Computed values

r²SCAN run on InAlAu₂Hf₄ (space group P4/mmm, no. 123), SL with (m, n) = (1, 1) finished: formation energy = -0.4 eV per atom
r²SCAN run on PtIrCaSi₂ (space group P4/nmm, no. 129) finished: formation energy = -1.0 eV per atom
GFN1-xTB (tight binding) run on Ti2SeS (space group P-6m2), 3 + 3 superlattice finished: calculated band gap = 0.0 eV
SevenNet-0 (machine-learned potential) run on LuY (space group P-3m1, no. 164), SL with (m, n) = (4, 4) finished: V/N = 31 A^3/atom
SevenNet-0 (machine-learned potential) run on Cu₂ScLuSi₂ (space group P-6m2, no. 187), SL with (m, n) = (2, 2) finished: arithmetic mean of the Voigt and Reuss shear moduli = 37.17 GPa, VRH Young's modulus = 98.94 GPa, VRH Poisson's ratio = 0.331, longitudinal acoustic velocity (polycrystalline average) = 4.699 km s⁻¹, polycrystalline shear wave velocity = 2.362 km s⁻¹, Debye temperature from elastic wave velocities = 308.2 K
HSE run on RhRuHf₂ (space group P4/mmm, no. 123), SL with (m, n) = (1, 1) finished: N(E) within ~0.4 eV of EF = 0.434 states/eV per atom
LDA run on SnAsSe3, sheet, two layers, turned 180°, Se over Se finished: N(E) within ~0.2 eV of EF = 0.527 states/eV per atom
PET-OMat-S (machine-learned potential) run on InAgSeS (space group R-3m, no. 166), SL with (m, n) = (2, 2) finished: formation energy = -0.3 eV per atom
r²SCAN run on BiCu₂Ca₂Sb (space group P-4m2, no. 115), SL with (m, n) = (2, 2) finished: density ρ = 6.302 g cm⁻³, nearest-neighbor distance averaged over all atoms = 2.831 Å, unit-cell edge length a = 4.645 Å, unit-cell edge length c = 13.14 Å, average distance d_avg from Bi to the 4 nearest atoms = 2.869 Å, average distance d_avg from Sb to the 4 nearest atoms = 2.820 Å
r²SCAN+D3(BJ) run on CuC₂N₃ (space group Cmcm, no. 63) (remark: doubtful) finished: harmonic average of the effective mass of holes over crystal directions = 1.015 m₀
GGA-PBEsol run on Ni₂CoMn (space group P4/mmm, no. 123) finished: V/N = 11 A^3/atom
HSE run on C15 NbCr2 (space group Fd-3m) finished: N(E) within ~0.4 eV of EF = 0.661 states/eV per atom
GGA-PBEsol run on ZrCa₂SiO₆ (space group P4/mmm, no. 123), SL with (m, n) = (2, 2) finished: V/N = 12 A^3/atom
HISS run on Ga₆CdLiCa₂ (space group P-4m2, no. 115), SL with (m, n) = (2, 2) finished: N(E) within ~0.4 eV of EF = 0.223 states/eV per atom
mBEEF run on BiLu₂O₂ (space group I4/mmm, no. 139) (remark: doubtful) finished: reflectivity at 589 nm = 3.614 %, n at 589 nm = 0.899
GGA-PBEsol run on AgNb₅ (space group Cmmm, no. 65) finished: V/N = 17 A^3/atom